First-principles data

Within r2SCAN, SnRh2Na (P63/mmc, #194) (without spin polarization) is found to have an E_f of -0.10 eV atom⁻¹. Within r2SCAN, AgCu72Si23 (P-6m2, #187) is found to have a crystallographic density Dx of 7.88 g/cc, an energy relative to competing phases of 29 meV per atom, an energy of cohesion of 4.12 eV atom⁻¹ and a density of states at the Fermi level of 0.27 per eV per atom. MoMn3S6 (P-1, #2) was studied in r2SCAN, where its maximum local magnetic moment equals 3.73 μ_B, its μ_0M_s equals 0.00 T, its magnitude of the spin polarization at the Fermi level equals 0.00 % and its energy of the lowest non-ferromagnetic order relative to the ferromagnetic state equals -8 meV per magnetic atom. Within HSE06, chalcopyrite CdGeP2 (I-42d) is found to have an E_f of -0.16 eV atom⁻¹. In experiments on it, the formation enthalpy is -97.2 kJ/mol. Within r2SCAN, the (111) surface of Y4Zr3O12 (P-1) is found to have a non-dissociative H2O adsorption energy E_ads with the chosen functional of -0.87 eV. Within r2SCAN+rVV10, HgPrCsSe3 (Cmcm, #63) (remark: 4f moments left out) is found to have a magnetization M of 0.00 μ_B/atom. MnZnSi2O6 (C2/c, #15) was studied in r2SCAN+U, where its E_f equals -2.63 eV atom⁻¹. Within r2SCAN, a HgAg2SiTe4(102) slab (I-42m, #121) (remark: on (102), C next to Si, H to Te) is found to have an E_ads(dissociated CH4, adjacent fragments, r2SCAN) of -0.08 eV. Within HSE06, BaBS3 (P1) is found to have a calculated VBM–CBM gap of 2.63 eV. Within r2SCAN, MoHf15O32 (P1, #1) (remark: the magnetic order is undecided) is found to have a maximum local magnetic moment of 1.08 μ_B, a μ_0M_s of 0.04 T and an energy of the lowest non-ferromagnetic order relative to the ferromagnetic state of 0.0 meV per magnetic atom. Ba2ZnO3 (C2/c) was studied in r2SCAN, where its donor level depth EC − ED (hydrogenic model) equals 21.3 meV, its donor Bohr radius equals 17.8 Å and its ε_static (point-charge screening) equals 18.7. clinoenstatite-type MgGeO3 (temperature: 300) was studied in Boltzmann equation in PET-MAD, on a structure that the potential relaxed and DFT didn't, where its κC/(κP + κC) at 300 K (phonon BTE, ML potential) equals 4.00 %, its 4-phonon scattering normalised by total scattering for heat-transporting modes at 300 K (phonon Boltzmann equation, MLFF) equals 3.0 %, its thermal-conductivity-weighted median phonon mean free path at 300 K from the BTE with a machine-learning interatomic potential equals 61.5 nm, its BTE-calculated a-axis lattice thermal conductivity κL at T = 300 K using a machine learning potential (MLP) equals 10.13 W/m-K, its phononic thermal conductivity κph parallel to the crystallographic b axis at 300 K from the BTE with a machine learning potential (MLP) equals 9.24 W/m-K and its κph ∥ c (300 K, BTE, ML potential) equals 17.05 W/m-K.